First-principles data

* Cd3ZnS4 (space group R3m), (11-20) surface, 6.0 Å film: HISS ionization potential 6.85 eV
* Sc$_2$PAs(11-20) surface (space group No. 194), 7.5-Å-thick slab: DFT (r2SCAN) ionization potential 4.37 eV
* BZrN$_2$Cl(100) surface (space group No. 119), 5.9-Å-thick slab: HSE06@PBE ionization potential 6.83 eV
* GdVO$_4$(100) surface (space group No. 141), 7.2-Å-thick slab: HSE12s ionization potential 8.62 eV
* CoAl$_2$TeO$_8$(010) surface (space group No. 65), 9.5-Å-thick slab: hybrid DFT (HSE06) ionization potential 8.72 eV
* KScTi2O6 (space group C2/c), (001) surface, 8.8 Å film: HISS ionization potential 7.44 eV
* BeTl2SiTe4 (space group I-42m), (100) surface, 12.5 Å film: HISS+SOC ionization potential 5.90 eV
* NpO$_2$F$_2$ (space group No. 166), atomically thin sheet, N = 3 layers: rVV10 ionization potential 7.41 eV
* KICl2 (space group P63/mmc), (11-20) surface, 5.0 Å film: DFT (r2SCAN) ionization potential 6.42 eV
* SrCaSi (space group F-43m), (110) surface, 5.2 Å film: vdW-DF-C09 ionization potential 2.09 eV
* double perovskite LiLa$_2$SbO$_6$(010) surface, 11.5-Å-thick slab: hybrid DFT (HSE06) ionization potential 6.64 eV
* HgSbP(11-20) surface (space group No. 156), 9.6-Å-thick slab: EV93 ionization potential 3.69 eV
* Ag2AlBO4 (space group I-4), (100) surface, 9.6 Å film: optPBE-vdW ionization potential 5.61 eV
* HfO2 (space group Pbcn), (001) surface, 10.4 Å film: DFT-PBEsol ionization potential 6.64 eV
* BaCaZnBi2 (space group Cmc21), (100) surface, 9.5 Å film: DFT-PBEsol ionization potential 3.56 eV
* Ba$_2$MgS$_2$I$_2$(100) surface (space group No. 139), 7.4-Å-thick slab: TM ionization potential 4.20 eV